Calculated properties

formula, space group, system, theory, remark, ²⁹Si Fermi contact term [MHz], anisotropic ²⁹Si hyperfine constant b (A∥ = a + 2b) [MHz]
HfSiO4, I41/amd, "F on O's site next to Y on Hf's site, charge -1, spin 1/2, about Cs symmetry, nucleus: Si with 4 O at 1.64 to 1.68 Å, 2.89 Å from the atom with the most spin", DD-PBE0 on HSE06 geometries, this charge is never the stable one; the isotropic part lacks core polarization, -24.4, -8.10
4H-carborundum, -, "(C_i + C_Si) complex, 4H polytype, charge -1, spin 1/2, on the quasi-cubic site of Si, about Cs symmetry, nucleus: Si with 4 C at 1.88 Å, 2.72 Å from the atom with the most spin, mean of 2 alike", r2SCAN on HSE06 geometries, the isotropic part lacks core polarization, -67.1, -3.72
Si (elemental silicon), -, "(Ga_Si + Au_Si) complex, charge -1, spin 1/2, about Cs symmetry, nucleus: Si with 3 Si at 2.32 to 2.36 Å and 1 Au at 2.36 Å, 4.1 Å from the atom with the most spin", hybrid DFT (HSE06), "rough, as it's sensitive to the k-mesh; the isotropic part lacks core polarization", 27.2, 1.54
Si2N2O (disilicon dinitride oxide), Cmc21, "vanadium substitutional on silicon, charge 0, spin 1/2, about C1 symmetry, nucleus: Si with 1 O at 1.62 Å and 3 N at 1.72 Å, 3.03 Å from the atom with the most spin, mean of 2 alike", DD-PBE0 on HSE06 geometries, the isotropic part lacks core polarization, -26.5, -1.89
alpha-quartz silicon(IV) oxide, -, "(H_i + S_O) complex, charge 0, spin 1/2, about C1 symmetry, nucleus: Si with 3 O at 1.60 to 1.61 Å and 1 S at 2.09 Å, 2.64 Å from the atom with the most spin", PBEsol on HSE06 geometries, this charge is never the stable one; the isotropic part lacks core polarization, -11.0, -1.46
HfO2, Pca21, "Si on Hf's site next to interstitial O, charge -1, spin 1/2, about C1 symmetry, nucleus: Si with 6 O at 1.75 to 2.00 Å, part of the defect, 1.76 Å from the atom with the most spin", r2SCAN on HSE06 geometries, this charge is never the stable one; the electron may be partly the host's own; the isotropic part lacks core polarization, 19.3, -0.77
zinc-blende SiGe, F-43m, "W on Si's site, an ordered alloy, charge 0, spin 1, about Td symmetry, nucleus: Si with 4 Ge at 2.40 Å, 3.95 Å from the atom with the most spin, mean of 12 alike", hybrid DFT (HSE06), the isotropic part lacks core polarization, -17.0, -0.95
beta-Si3N4, P63/m, "B on Si's site next to Si on N's site, charge +1, spin 1/2, on the N site with 3 Si at a mean 1.73 Å, about C1 symmetry, nucleus: Si with 3 N at 1.70 to 1.73 Å and 1 Si at 2.21 Å, 2.21 Å from the atom with the most spin", DD-PBE0 on HSE06 geometries, the isotropic part lacks core polarization, -26.3, -3.61
ZrSiO4 (zirconium(IV) silicate), I41/amd, "(H_i + La_Zr) complex, charge +1, spin 1/2, about C1 symmetry, nucleus: Si with 4 O at 1.61 to 1.67 Å, 2.99 Å from the atom with the most spin", r2SCAN on HSE06 geometries, this charge is never the stable one; the isotropic part lacks core polarization, 14.1, -0.47
corundum (aluminium oxide), -, "(Si_Al + Mg_Al) complex, charge +1, spin 1/2, about C1 symmetry, nucleus: Si with 6 O at 1.76 to 1.89 Å, part of the defect, 5.56 Å from the atom with the most spin", DD-PBE0 on HSE06 geometries, the isotropic part lacks core polarization, 0.04, -0.08
h-BN, P63/mmc, "Si on B's site next to a vacancy of B, at the measured lattice, charge -1, spin 1/2, about C1 symmetry, nucleus: Si with 4 N at 1.64 to 1.92 Å, part of the defect, 4.01 Å from the atom with the most spin", PBEsol on HSE06 geometries, the isotropic part lacks core polarization, 0.42, 0.38